1. isolated neutral N–W diatomic system, lowest electronic state found, head-on collision, by centre-of-mass energy: scalar-relativistic PBE0 (remark: not checked against measurements; lacks spin-orbit coupling, which matters here) distance of closest approach r0 at E = 1 eV 1.300 Å, distance of closest approach r0 at E = 3 eV 1.266 Å, distance of closest approach r0 at E = 10 eV 1.180 Å, distance of closest approach r0 at E = 30 eV 1.044 Å, distance of closest approach r0 at E = 100 eV 0.850 Å
2. 4H-SiC [P6_3mc, #186], vacancy-phosphorus pair (VC–PC), 4H polytype, charge +1, on the C site with 4 Si at 1.89 Å and the C site with 4 Si at 1.88 to 1.90 Å, atom: C with 4 Si at 1.89 to 1.96 Å, 3.0 Å from the defect: HSE06 ΔSCF on r2SCAN geometries (remark: such values missed their lab check) C 1s core-level shift relative to the same site in the perfect crystal 0.65 eV, C 1s core-level binding energy shift relative to the average over C sites in the perfect crystal 0.68 eV